compound	case	method	remark	result
(111)-oriented CoSi2 with a bare surface ending in the atomic planes Si, Co, Si	C atom (bonded to 3 H and Pt; 5.5 Å above the adsorbate-free surface's top heavy atom; one of 2 alike) of intact adsorbed Pt(MeCp)Me3, at a coverage of 0.91/nm²	r2SCAN on r2SCAN+rVV10 geometries	a charge-transfer final state, so the main line may lie higher	Bader charge of C (with the core hole, counting its charge) -1.04 e; adsorbate's gain of Bader electrons with the core hole (which overstates the charge transfer) 0.63
bare cubic TaN(100), distorted	C atom (in C6H15NSi; bonded to H, N and 2 C; one of 2 alike) of reacted SiH3(NiPr2) (split into C6H16NSi (on N and Ta) and H (on Ta)), coverage 0.65 per nm²	r2SCAN on r2SCAN+rVV10 geometries	the thin slab distorts; the surface is metastable, as it has a lower form; other products may be lower	Bader charge of C (ground state) 0.27 e; Bader charge of C (with the core hole, counting its charge) -0.74 e; adsorbate's gain of Bader electrons with the core hole (which overstates the charge transfer) 0.43; range of the initial-state C 1s shifts over the like atoms (highest less lowest) 0.11 eV
(OH + H)/Si(100)-(2×1) (one pair per dimer, all OH on one side of the row)	C atom (in a molecule with no bond to the surface; bonded to 3 H and C) of intact adsorbed acetic acid, at a coverage of 0.85/nm²	r2SCAN on r2SCAN+rVV10 geometries	at best metastable, as a reacted form is lower	Bader charge of C (ground state) -0.04 e; Bader charge of C (with the core hole, counting its charge) -1.12 e; adsorbate's gain of Bader electrons with the core hole (which overstates the charge transfer) 0.08
bare, unpassivated (110) RuAl	C atom (in C2H5Zn; bonded to 3 H and C) of reacted ZnEt2 (split into C2H5Zn (on Ru) and C2H5 (on Ru)), at a coverage of 1.00/nm²	r2SCAN on r2SCAN+rVV10 geometries	other products may be lower; a charge-transfer final state, so the main line may lie higher	Bader charge of C (with the core hole, counting its charge) -1.10 e; adsorbate's gain of Bader electrons with the core hole (which overstates the charge transfer) 0.57
hydroxylated alpha-phase Al2O3 (0001) with 15.3 × 10¹⁴ bridging OH groups per cm²	C atom (in C6H16HfN2; bonded to 3 H and C; one of 2 alike) of the adsorbed product of the step O-H* + O-Hf(NEtMe)3* → (O)2Hf(NEtMe)2* + HNEtMe (earlier: Hf(NEtMe)4 binds at O-H and loses NEtMe as HNEtMe), at a coverage of 0.73/nm²	r2SCAN on r2SCAN+rVV10 geometries	the product may have lower forms	Bader charge of C (ground state) 0.03 e; Bader charge of C (with the core hole, counting its charge) -1.13 e; adsorbate's gain of Bader electrons with the core hole (which overstates the charge transfer) 0.12; range of the initial-state C 1s shifts over the like atoms (highest less lowest) 0.20 eV
non-crystalline InGaZnO4 carrying 6.9 OH per nm² of surface	C atom (in CO; bonded to O, and to O and In of the surface) of reacted CO (turned into CHO2 (with OH from the slab, on In and Zn)), at a coverage of 0.86/nm²	r2SCAN on r2SCAN+rVV10 geometries	one small patch, and a learned potential made the glass; the surface is metastable, as it has a lower form; other products may be lower	Bader charge of C (ground state) 1.27 e
(3NH2 + NH3)/AlN(0001) with one adsorbate on each top-layer Al	C atom (in C4HF5; bonded to F and 2 C, and to N of the surface) of reacted hexafluorobutadiene (split into C4HF5 (with H from the slab, on N) and F (with no bond to the surface)), at a coverage of 1.00/nm²	r2SCAN on r2SCAN+rVV10 geometries	the slab has an unscreened polarization field; other products may be lower	Bader charge of C (ground state) 0.96 e; Bader charge of C (with the core hole, counting its charge) -0.12 e; adsorbate's gain of Bader electrons with the core hole (which overstates the charge transfer) 0.90
dehydrated amorphous SiO2 with strained, exposed Si sites and 1.4 free OH/nm²	C atom (in C6H16HfN2; bonded to 3 H and N; C-N 1.44 Å) of reacted Hf(NEtMe)4 (split into C6H16HfN2 (on O and Si) and 2 × C3H8N (on Si)), at a coverage of 0.69/nm²	r2SCAN on r2SCAN+rVV10 geometries	one small patch, and a learned potential made the glass; the surface is metastable, as it has a lower form; other products may be lower	Bader charge of C (ground state) 0.41 e; Bader charge of C (with the core hole, counting its charge) -0.73 e; adsorbate's gain of Bader electrons with the core hole (which overstates the charge transfer) 0.17
bare, unpassivated (110) InP	C atom (bonded to O and 2 C; one of 2 alike) of intact adsorbed acetylacetone (enol), at a coverage of 0.68/nm²	r2SCAN on r2SCAN+rVV10 geometries	-	Bader charge of C (ground state) 0.77 e
bare Mo(110) slab	C atom (in C10H14CuO4; bonded to O and 2 C, and to Mo of the surface; one of 2 alike) of the adsorbed product of the step Cu(acac)2 → Cu(acac)* + acac*, at a coverage of 0.89/nm²	r2SCAN on r2SCAN+rVV10 geometries	the product may have lower forms	Bader charge of C (ground state) 0.41 e; Bader charge of C (with the core hole, counting its charge) -0.60 e; adsorbate's gain of Bader electrons with the core hole (which overstates the charge transfer) 0.86
gaseous trimethoxy(phenyl)silane (SiPh(OMe)3)	C atom (bonded to 2 C and Si), molecule in isolation	r2SCAN on r2SCAN+rVV10 geometries	-	Bader charge of C (ground state) -0.70 e; Bader charge of C (with the core hole, counting its charge) -1.48 e
a-Si3N4 surface at coverages of 4.3 nm⁻² for NH2 and 4.3 nm⁻² for NH	C atom (in C6H10; bonded to 2 H and 2 C; one of 2 alike) of reacted 3-hexyne (inserted into a surface Si-N bond), at a coverage of 0.86/nm²	r2SCAN on r2SCAN+rVV10 geometries	one small patch, and a learned potential made the glass; the surface is metastable, as it has a lower form; other products may be lower	Bader charge of C (ground state) 0.06 e; Bader charge of C (with the core hole, counting its charge) -1.06 e; adsorbate's gain of Bader electrons with the core hole (which overstates the charge transfer) 0.25; range of the initial-state C 1s shifts over the like atoms (highest less lowest) 0.06 eV
surface-hydroxylated anatase TiO2(001) (4.7 OH_t/nm²)	C atom (in C6H15O3Ti; bonded to 3 H and C; one of 4 alike) of the adsorbed product of the step O-Ti(OiPr)3* + H2O → O-Ti(OH)(OiPr)2* + iPrOH (earlier: Ti(OiPr)4 binds at O-H and loses OiPr as iPrOH), at a coverage of 0.78/nm²	r2SCAN on r2SCAN+rVV10 geometries	the real surface's full reconstruction is left out; the product may have lower forms	Bader charge of C (ground state) 0.06 e; Bader charge of C (with the core hole, counting its charge) -1.10 e; adsorbate's gain of Bader electrons with the core hole (which overstates the charge transfer) 0.11; range of the initial-state C 1s shifts over the like atoms (highest less lowest) 0.24 eV
gaseous bis(1-dimethylamino-2-propoxo)nickel (Ni(dmap)2)	C atom (bonded to 3 H and N; one of 4 alike), molecule in isolation	r2SCAN on r2SCAN+rVV10 geometries	-	Bader charge of C (ground state) 0.33 e; Bader charge of C (with the core hole, counting its charge) -0.78 e; range of the initial-state C 1s shifts over the like atoms (highest less lowest) 0.14 eV
Ru(0001), with a quarter layer of O in hcp hollows (2×2)	C atom (bonded to 3 F and C) of intact adsorbed CF3COOH, coverage 0.99 per nm²	r2SCAN on r2SCAN+rVV10 geometries	-	Bader charge of C (ground state) 1.93 e; Bader charge of C (with the core hole, counting its charge) 0.86 e; adsorbate's gain of Bader electrons with the core hole (which overstates the charge transfer) 0.67
bare W(110)	C atom (bonded to 3 H and N; one of 4 alike) of intact adsorbed SiMe2(NMe2)2, coverage 0.88 per nm²	r2SCAN on r2SCAN+rVV10 geometries	at best metastable, as a reacted form is lower	Bader charge of C (ground state) 0.28 e; Bader charge of C (with the core hole, counting its charge) -0.85 e; adsorbate's gain of Bader electrons with the core hole (which overstates the charge transfer) 0.47; range of the initial-state C 1s shifts over the like atoms (highest less lowest) 0.19 eV